monoclinic Eu2Fe(BO3)2 (C2/m, monoclinic) by r2SCAN+U → computed band gap 0.11 eV
tetragonal AgCrTeF2 (P4/mmm, tetragonal) by DFT-r2SCAN → computed band gap 0.00 eV